crystal	symmetry	case	method	remark	mean electron effective mass [electron masses]
cubic NaTaO3	Pm-3m	+2% biaxial strain in the (001) plane	r2SCAN	doubtful	0.43
orthorhombic BaSrHfTiO6	Pmmm	-	r2SCAN	-	0.68
cubic NbFeP	F-43m	-	PBEsol	-	0.27
CdSnMgO3	Pmm2	-	PBE	-	0.40
wolframite-type ScNbO4	P2/c	+2% biaxial strain in the (001) plane	PBEsol	-	1.67
SnZnO2	P4mm	-	r²SCAN+rVV10	-	0.50
tetragonal YSc2GaN4	P4/mmm	biaxially strained by +0.75% in the (001) plane	PBE	-	0.23
orthorhombic Ge2SSe	Amm2	-	LDA	-	0.24
rhombohedral Zr3Si3N8	R3	-	PBE	-	1.04
trigonal Ga6Al2TeSe7	P3m1	biaxially strained by -0.5% in the (10-10) plane	PBE+D3(BJ)	doubtful	0.37
Zr3GeO8	C2/m	on the lattice of Sn3GeO8	PBE+rVV10L	-	0.63
Pb2ZrTiO6	P4mm	-1% uniaxial strain along [100]	PBE	-	0.93
tetragonal ScGaAlN3	I4mm	-	PBE	doubtful	0.28
monoclinic Mg2CdHgTe4	Cm	biaxially strained by +1% in the (010) plane	PBE	-	0.10
orthorhombic Cs2Pb2Br3I3	Cmmm	-	PBE	-	0.16
trigonal Ge2Si	P3m1	uniaxial [11-20] strain of +0.75%	PBEsol	doubtful: the gap is so narrow that the bands may be inverted	0.30
rhombohedral CdZn4S4Se	R3m	sheared by +6.75% between the [1-100] and [0001] axes	PBE	doubtful: the differences between the cells may be largely numerical noise or rounding	0.14
orthorhombic Ba3Ti2SnO9	Cmmm	uniaxial [100] strain of +1.2%	PBE	-	2.37
trigonal Y3ScIn4Ga4N12	P3m1	-	PBEsol	-	0.17
monoclinic Ta3VO10	Pm	-	r2SCAN	doubtful	3.20
orthorhombic Sr2TiSnO6	Pmm2	at p = 5 GPa	LDA	doubtful	0.83
orthorhombic Pb3HfSn2O9	Cmmm	-	PBE	doubtful	0.31
orthorhombic In6AlGaS8	Amm2	-	PBE	-	0.53
orthorhombic Pd3Nb2Se8	Pbam	-	TPSS	-	0.49